Computed values

crystal & case & functional & remark & quadrupole coupling C_Q of ¹⁷O [MHz] \\
\hline
amorphous InGaZnO4 of low density (5.53 g/cm³) & O atom (bonded to 1 In and 3 Zn at 1.93 to 2.22 Å), defect-free, quenched sample 7 & r2SCAN with semicore states & such values missed their lab check; a learned potential made the glass & 1.62 \\